DFT results

DFT (r2SCAN) gives Fe–Zr–B glass (78 at.% Fe, 10 at.% Zr and 12 at.% B) (remark: a learned potential made the glass) an isochoric specific heat capacity from harmonic phonons at 500 K of 0.442 kJ/(kg K) and an isochoric specific heat capacity from harmonic phonons at 600 K of 0.448 kJ/(kg K).

DFT (r2SCAN) gives amorphous Zr56Ti33Si11 (remark: a learned potential made the glass) an isochoric specific heat capacity from harmonic phonons at 100 K of 0.227 kJ/(kg K), an isochoric specific heat capacity from harmonic phonons at 150 K of 0.284 kJ/(kg K), an isochoric specific heat capacity from harmonic phonons at 200 K of 0.312 kJ/(kg K), an isochoric specific heat capacity from harmonic phonons at 250 K of 0.326 kJ/(kg K), an isochoric specific heat capacity from harmonic phonons at room temperature of 0.335 kJ/(kg K) and an isochoric specific heat capacity from harmonic phonons at 400 K of 0.344 kJ/(kg K).

r²SCAN+rVV10 gives amorphous Si:H (12 at.% H, mass density 2.258 g cm⁻³) (remark: a learned potential made the glass) an isochoric specific heat capacity from harmonic phonons at 100 K of 0.302 kJ/(kg K), an isochoric specific heat capacity from harmonic phonons at 150 K of 0.470 kJ/(kg K), an isochoric specific heat capacity from harmonic phonons at 200 K of 0.600 kJ/(kg K), an isochoric specific heat capacity from harmonic phonons at 250 K of 0.693 kJ/(kg K), an isochoric specific heat capacity from harmonic phonons at room temperature of 0.757 kJ/(kg K) and an isochoric specific heat capacity from harmonic phonons at 400 K of 0.836 kJ/(kg K).

r²SCAN+rVV10 predicts that amorphous SiB2N3H4 (mass density 2.261 g cm⁻³) (remark: a learned potential made the glass) has an isochoric specific heat capacity from harmonic phonons at 500 K of 1.51 kJ/(kg K) and an isochoric specific heat capacity from harmonic phonons at 600 K of 1.69 kJ/(kg K).

r²SCAN+rVV10 predicts that amorphous arsenic-antimony-tellurium (20 at.% As, 40 at.% Sb and 40 at.% Te) (remark: a learned potential made the glass) has an isochoric specific heat capacity from harmonic phonons at 100 K of 0.177 kJ/(kg K), an isochoric specific heat capacity from harmonic phonons at 150 K of 0.197 kJ/(kg K), an isochoric specific heat capacity from harmonic phonons at 200 K of 0.205 kJ/(kg K), an isochoric specific heat capacity from harmonic phonons at 250 K of 0.209 kJ/(kg K), an isochoric specific heat capacity from harmonic phonons at room temperature of 0.212 kJ/(kg K) and an isochoric specific heat capacity from harmonic phonons at 400 K of 0.214 kJ/(kg K).

r²SCAN+rVV10 predicts that amorphous Si0.69Al0.17Ca0.14Ox (remark: a learned potential made the glass) has an isochoric specific heat capacity from harmonic phonons at 500 K of 0.956 kJ/(kg K) and an isochoric specific heat capacity from harmonic phonons at 600 K of 1.01 kJ/(kg K).

r²SCAN+rVV10 predicts that amorphous Al-La-B-O-N (cation ratio Al:La:B = 79:14:7, N/(N+O) = 0.1) (remark: a learned potential made the glass) has an isochoric specific heat capacity from harmonic phonons at 500 K of 0.791 kJ/(kg K) and an isochoric specific heat capacity from harmonic phonons at 600 K of 0.831 kJ/(kg K).

r²SCAN+rVV10 gives amorphous silicon titanium tellurium oxide (Si/(Si+Ti+Te) = 0.35, Ti/(Si+Ti+Te) = 0.07) (remark: a learned potential made the glass) an isochoric specific heat capacity from harmonic phonons at 500 K of 0.539 kJ/(kg K) and an isochoric specific heat capacity from harmonic phonons at 600 K of 0.562 kJ/(kg K).

r²SCAN+rVV10 predicts that amorphous silicon-carbon (47 at.% Si and 53 at.% C, mass density 2.746 g cm⁻³) (remark: a learned potential made the glass) has an isochoric specific heat capacity from harmonic phonons at 500 K of 1.03 kJ/(kg K) and an isochoric specific heat capacity from harmonic phonons at 600 K of 1.09 kJ/(kg K).

r²SCAN+rVV10 gives amorphous Al0.75Mg0.19La0.06Ox (remark: a learned potential made the glass) an isochoric specific heat capacity from harmonic phonons at 500 K of 0.912 kJ/(kg K) and an isochoric specific heat capacity from harmonic phonons at 600 K of 0.957 kJ/(kg K).

DFT (r2SCAN) gives amorphous Co44Fe36P20 (remark: a learned potential made the glass) an isochoric specific heat capacity from harmonic phonons at 500 K of 0.460 kJ/(kg K) and an isochoric specific heat capacity from harmonic phonons at 600 K of 0.465 kJ/(kg K).

DFT (r2SCAN) gives Fe–Co–B glass (76 at.% Fe, 14 at.% Co and 10 at.% B) (remark: a learned potential made the glass; some cells are partly ordered) an isochoric specific heat capacity from harmonic phonons at 500 K of 0.460 kJ/(kg K) and an isochoric specific heat capacity from harmonic phonons at 600 K of 0.466 kJ/(kg K).

r²SCAN+rVV10 predicts that amorphous Ge39Se54Te7 (remark: a learned potential made the glass) has an isochoric specific heat capacity from harmonic phonons at 100 K of 0.215 kJ/(kg K), an isochoric specific heat capacity from harmonic phonons at 150 K of 0.257 kJ/(kg K), an isochoric specific heat capacity from harmonic phonons at 200 K of 0.278 kJ/(kg K), an isochoric specific heat capacity from harmonic phonons at 250 K of 0.289 kJ/(kg K), an isochoric specific heat capacity from harmonic phonons at room temperature of 0.296 kJ/(kg K) and an isochoric specific heat capacity from harmonic phonons at 400 K of 0.303 kJ/(kg K).

r²SCAN+rVV10 predicts that amorphous Ti0.62Nb0.23Sc0.1Zr0.05Ox (remark: a learned potential made the glass) has an isochoric specific heat capacity from harmonic phonons at 500 K of 0.723 kJ/(kg K) and an isochoric specific heat capacity from harmonic phonons at 600 K of 0.750 kJ/(kg K).

r²SCAN+rVV10 gives amorphous Zn0.33Sn0.26In0.21Ga0.2Ox (remark: a learned potential made the glass) an isochoric specific heat capacity from harmonic phonons at 500 K of 0.487 kJ/(kg K) and an isochoric specific heat capacity from harmonic phonons at 600 K of 0.502 kJ/(kg K).

r²SCAN+rVV10 gives amorphous Sb23Ge7S50Se20 (remark: a learned potential made the glass) an isochoric specific heat capacity from harmonic phonons at 100 K of 0.238 kJ/(kg K), an isochoric specific heat capacity from harmonic phonons at 150 K of 0.293 kJ/(kg K), an isochoric specific heat capacity from harmonic phonons at 200 K of 0.324 kJ/(kg K), an isochoric specific heat capacity from harmonic phonons at 250 K of 0.343 kJ/(kg K), an isochoric specific heat capacity from harmonic phonons at room temperature of 0.354 kJ/(kg K) and an isochoric specific heat capacity from harmonic phonons at 400 K of 0.366 kJ/(kg K).

r²SCAN+rVV10 gives amorphous Nb0.27Te0.73Ox (remark: a learned potential made the glass) an isochoric specific heat capacity from harmonic phonons at 500 K of 0.460 kJ/(kg K) and an isochoric specific heat capacity from harmonic phonons at 600 K of 0.474 kJ/(kg K).

r²SCAN+rVV10 predicts that amorphous Hf-Lu-Al-O-N (cation ratio Hf:Lu:Al = 50:38:12, N/(N+O) = 0.5) (remark: a learned potential made the glass) has an isochoric specific heat capacity from harmonic phonons at 100 K of 0.115 kJ/(kg K), an isochoric specific heat capacity from harmonic phonons at 150 K of 0.164 kJ/(kg K), an isochoric specific heat capacity from harmonic phonons at 200 K of 0.202 kJ/(kg K), an isochoric specific heat capacity from harmonic phonons at 250 K of 0.232 kJ/(kg K), an isochoric specific heat capacity from harmonic phonons at room temperature of 0.253 kJ/(kg K) and an isochoric specific heat capacity from harmonic phonons at 400 K of 0.281 kJ/(kg K).

DFT (r2SCAN) predicts that Fe–Co–B glass (60 at.% Fe, 24 at.% Co and 16 at.% B) (remark: a learned potential made the glass; some cells are partly ordered) has an isochoric specific heat capacity from harmonic phonons at 100 K of 0.234 kJ/(kg K), an isochoric specific heat capacity from harmonic phonons at 150 K of 0.329 kJ/(kg K), an isochoric specific heat capacity from harmonic phonons at 200 K of 0.384 kJ/(kg K), an isochoric specific heat capacity from harmonic phonons at 250 K of 0.418 kJ/(kg K), an isochoric specific heat capacity from harmonic phonons at room temperature of 0.440 kJ/(kg K) and an isochoric specific heat capacity from harmonic phonons at 400 K of 0.466 kJ/(kg K).

r²SCAN+rVV10 predicts that amorphous Ge–Sb–Te (49 at.% Ge, 19 at.% Sb and 32 at.% Te) (remark: a learned potential made the glass) has an isochoric specific heat capacity from harmonic phonons at 100 K of 0.187 kJ/(kg K), an isochoric specific heat capacity from harmonic phonons at 150 K of 0.216 kJ/(kg K), an isochoric specific heat capacity from harmonic phonons at 200 K of 0.230 kJ/(kg K), an isochoric specific heat capacity from harmonic phonons at 250 K of 0.237 kJ/(kg K), an isochoric specific heat capacity from harmonic phonons at room temperature of 0.241 kJ/(kg K) and an isochoric specific heat capacity from harmonic phonons at 400 K of 0.245 kJ/(kg K).

DFT (r2SCAN) gives Fe–P–C glass (80 at.% Fe, 13 at.% P and 7 at.% C) (remark: a learned potential made the glass) an isochoric specific heat capacity from harmonic phonons at 500 K of 0.481 kJ/(kg K) and an isochoric specific heat capacity from harmonic phonons at 600 K of 0.488 kJ/(kg K).

r²SCAN+rVV10 gives amorphous Si0.63Ca0.14Zn0.12B0.11Ox (remark: a learned potential made the glass) an isochoric specific heat capacity from harmonic phonons at 500 K of 0.901 kJ/(kg K) and an isochoric specific heat capacity from harmonic phonons at 600 K of 0.955 kJ/(kg K).

r²SCAN+rVV10 predicts that amorphous In-Ga-Sn-O (cation ratio In:Ga:Sn = 77:17:6) (remark: a learned potential made the glass) has an isochoric specific heat capacity from harmonic phonons at 100 K of 0.168 kJ/(kg K), an isochoric specific heat capacity from harmonic phonons at 150 K of 0.245 kJ/(kg K), an isochoric specific heat capacity from harmonic phonons at 200 K of 0.303 kJ/(kg K), an isochoric specific heat capacity from harmonic phonons at 250 K of 0.346 kJ/(kg K), an isochoric specific heat capacity from harmonic phonons at room temperature of 0.376 kJ/(kg K) and an isochoric specific heat capacity from harmonic phonons at 400 K of 0.414 kJ/(kg K).

r²SCAN+rVV10 gives amorphous As19Se37S31Te13 (remark: a learned potential made the glass) an isochoric specific heat capacity from harmonic phonons at 100 K of 0.237 kJ/(kg K), an isochoric specific heat capacity from harmonic phonons at 150 K of 0.284 kJ/(kg K), an isochoric specific heat capacity from harmonic phonons at 200 K of 0.310 kJ/(kg K), an isochoric specific heat capacity from harmonic phonons at 250 K of 0.324 kJ/(kg K), an isochoric specific heat capacity from harmonic phonons at room temperature of 0.333 kJ/(kg K) and an isochoric specific heat capacity from harmonic phonons at 400 K of 0.343 kJ/(kg K).

r²SCAN+rVV10 predicts that amorphous La0.5Nb0.24Zr0.21Hf0.05Ox (remark: a learned potential made the glass) has an isochoric specific heat capacity from harmonic phonons at 100 K of 0.173 kJ/(kg K), an isochoric specific heat capacity from harmonic phonons at 150 K of 0.252 kJ/(kg K), an isochoric specific heat capacity from harmonic phonons at 200 K of 0.309 kJ/(kg K), an isochoric specific heat capacity from harmonic phonons at 250 K of 0.350 kJ/(kg K), an isochoric specific heat capacity from harmonic phonons at room temperature of 0.379 kJ/(kg K) and an isochoric specific heat capacity from harmonic phonons at 400 K of 0.415 kJ/(kg K).

r²SCAN+rVV10 gives amorphous Ge–As–Te–Se (11 at.% Ge, 14 at.% As, 27 at.% Te and 48 at.% Se) (remark: a learned potential made the glass) an isochoric specific heat capacity from harmonic phonons at 100 K of 0.201 kJ/(kg K), an isochoric specific heat capacity from harmonic phonons at 150 K of 0.234 kJ/(kg K), an isochoric specific heat capacity from harmonic phonons at 200 K of 0.249 kJ/(kg K), an isochoric specific heat capacity from harmonic phonons at 250 K of 0.258 kJ/(kg K), an isochoric specific heat capacity from harmonic phonons at room temperature of 0.263 kJ/(kg K) and an isochoric specific heat capacity from harmonic phonons at 400 K of 0.268 kJ/(kg K).

r²SCAN+rVV10 predicts that amorphous Si-Ba-O-N (cation ratio Si:Ba = 81:19, N/(N+O) = 0.77) (remark: a learned potential made the glass) has an isochoric specific heat capacity from harmonic phonons at 500 K of 0.678 kJ/(kg K) and an isochoric specific heat capacity from harmonic phonons at 600 K of 0.721 kJ/(kg K).

r²SCAN+rVV10 predicts that amorphous Si0.57Hf0.29Pb0.14Ox (remark: a learned potential made the glass) has an isochoric specific heat capacity from harmonic phonons at 500 K of 0.468 kJ/(kg K) and an isochoric specific heat capacity from harmonic phonons at 600 K of 0.491 kJ/(kg K).

DFT (r2SCAN) predicts that titanium-calcium glass (60 at.% Ti and 40 at.% Ca) (remark: a learned potential made the glass; the alloy has partly unmixed) has an isochoric specific heat capacity from harmonic phonons at 100 K of 0.367 kJ/(kg K), an isochoric specific heat capacity from harmonic phonons at 150 K of 0.454 kJ/(kg K), an isochoric specific heat capacity from harmonic phonons at 200 K of 0.494 kJ/(kg K), an isochoric specific heat capacity from harmonic phonons at 250 K of 0.515 kJ/(kg K), an isochoric specific heat capacity from harmonic phonons at room temperature of 0.527 kJ/(kg K) and an isochoric specific heat capacity from harmonic phonons at 400 K of 0.540 kJ/(kg K).

r²SCAN+rVV10 gives amorphous Hf0.75Ti0.16Sr0.09Ox (remark: a learned potential made the glass) an isochoric specific heat capacity from harmonic phonons at 100 K of 0.130 kJ/(kg K), an isochoric specific heat capacity from harmonic phonons at 150 K of 0.192 kJ/(kg K), an isochoric specific heat capacity from harmonic phonons at 200 K of 0.242 kJ/(kg K), an isochoric specific heat capacity from harmonic phonons at 250 K of 0.278 kJ/(kg K), an isochoric specific heat capacity from harmonic phonons at room temperature of 0.306 kJ/(kg K) and an isochoric specific heat capacity from harmonic phonons at 400 K of 0.340 kJ/(kg K).

r²SCAN+rVV10 gives amorphous Al60La33Mg7 oxynitride with 21% N (remark: a learned potential made the glass) an isochoric specific heat capacity from harmonic phonons at 500 K of 0.597 kJ/(kg K) and an isochoric specific heat capacity from harmonic phonons at 600 K of 0.622 kJ/(kg K).

r²SCAN+rVV10 gives amorphous Si0.27Al0.21Te0.52Ox (remark: a learned potential made the glass) an isochoric specific heat capacity from harmonic phonons at 100 K of 0.201 kJ/(kg K), an isochoric specific heat capacity from harmonic phonons at 150 K of 0.290 kJ/(kg K), an isochoric specific heat capacity from harmonic phonons at 200 K of 0.361 kJ/(kg K), an isochoric specific heat capacity from harmonic phonons at 250 K of 0.417 kJ/(kg K), an isochoric specific heat capacity from harmonic phonons at room temperature of 0.461 kJ/(kg K) and an isochoric specific heat capacity from harmonic phonons at 400 K of 0.523 kJ/(kg K).